{"formula": "TaMoB", "sg": "Cmcm", "case": "slab: large", "xc": "RPBE", "adsorption energy of H2O by RPBE [eV]": -0.60, "adsorption energy of NH3 by RPBE [eV]": -0.95, "adsorption energy of H2O less that of NH3 by RPBE [eV]": 0.345}